According to r2SCAN, tetragonal Na2NiRhGe2 in P-4m2, no. 115 (remark: the magnetic order is undecided) has a largest atomic magnetic moment of 0.19 μB, a saturation magnetization of 0.00 T, a Fermi-level spin polarization magnitude of 0.0 % and a magnetic energy difference ΔE = E_other − E_FM (lowest-energy other order) of -0.2 meV per magnetic atom. At the r2SCAN level, orthorhombic YP2O6F in Cmcm, no. 63 shows a volume per atom of 13 Å³/atom. According to r2SCAN, CaMgPb4H2 in P4mm has a mass density of 8.26 g/cm³, a signed distance to the hull of all other phases (positive above) of 92 meV atom⁻¹, an atomization energy per atom of 2.68 eV/atom and a density of states at the Fermi energy of 0.37 per eV per atom. According to r2SCAN+rVV10, monoclinic Sr2HgO2I2 in C2/m, no. 12 has a magnetic moment per atom of 0.0 μ_B/atom.